At the DFT-r2SCAN level, vacancy-mediated migration of Pd in cubic intermetallic Mo3Al in Pm-3n (replacing molybdenum, with a molybdenum-site vacancy as its partner) shows a Bader charge of Pd (at the transition state) of -1.28 e, a magnetic moment of Pd (at the transition state) of 0 μB, a relaxation volume (at the transition state) of -0.5 Å³, a shortest Pd-Mo distance (at the transition state) of 2.57 Å and a shortest Pd-Al distance (at the transition state) of 2.59 Å.
According to DFT-r2SCAN, an added Pd atom in a-SiN:H (H content 20 at.%) (net charge 0, mean of per-cell minimum-energy sites) (remark: the glass is a bond-switching model; the guest binds to a flaw of the glass in some cells) has a Bader charge of Pd of -0.25 e and a net spin moment of 0.0 μB.
According to r2SCAN on r2SCAN+rVV10 geometries, a surface Pd atom (bonded to 9 Pd, and to N of the adsorbate; 0.1 Å above the adsorbate-free surface's top heavy atom; one of 2 alike) beside the adsorbed product of the step N2H4 → NHNH2* + H* (N2H4 dissociates at a bond to H) on Pd(111) (clean surface) (adsorption density 0.95 nm⁻²) (remark: the product may have lower forms) has a Bader charge of Pd (ground state) of 0.10 e and a Bader charge of Pd (with the core hole, counting its charge) of 0.25 e.
According to DFT-r2SCAN, Pd at the O position in tetragonal IrO2 (iridium oxide) in P42/mnm has a Bader charge of Pd of 0.27 e, a magnetic moment of Pd of 0 μB, a relaxation volume of 10.9 Å³, a shortest Pd-Ir distance of 2.28 Å and a shortest Pd-O distance of 2.30 Å.
According to DFT-r2SCAN, vacancy-mediated migration of Pd in cubic RuSi (ruthenium monosilicide) in Pm-3m (replacing ruthenium, with a ruthenium-site vacancy as its partner) has a Bader charge of Pd (at the transition state) of -0.71 e, a magnetic moment of Pd (at the transition state) of 0 μB, a relaxation volume (at the transition state) of 5.4 Å³, a shortest Pd-Si distance (at the transition state) of 2.52 Å and a shortest Pd-Ru distance (at the transition state) of 2.85 Å.
According to DFT-r2SCAN, Pd at the C position in trigonal W2C (ditungsten carbide) in P-31m (energetically preferred site among the inequivalent ones) has a Bader charge of Pd of -0.74 e, a magnetic moment of Pd of 0 μB, a relaxation volume of 12.8 Å³ and a shortest Pd-W distance of 2.38 Å.
According to DFT-r2SCAN, Pd migration by the interstitial mechanism in TaSi2 in P6222 has a Bader charge of Pd (in the lowest state) of -2.33 e, a magnetic moment of Pd (in the lowest state) of 0 μB, a relaxation volume (in the lowest state) of 24.5 Å³, a shortest Pd-Si distance (in the lowest state) of 2.20 Å and a shortest Pd-Ta distance (in the lowest state) of 2.72 Å.
At the DFT-r2SCAN level, Pd migration by the interstitial mechanism in VN in P-6m2 shows a Bader charge of Pd (at the transition state) of -0.02 e, a magnetic moment of Pd (at the transition state) of 0 μB, a relaxation volume (at the transition state) of 24.5 Å³, a shortest Pd-N distance (at the transition state) of 1.84 Å and a shortest Pd-V distance (at the transition state) of 2.07 Å.
According to DFT-r2SCAN, substitutional Pd on the Ru site in amorphous Ru50Ti50 (site average) (remark: a learned potential made the glass) has a Bader charge of Pd of -1.13 e, a Bader volume of Pd of 19.4 Å³, a magnetic moment of Pd of 0 μB and a distance from Pd to its nearest atom of 2.55 Å.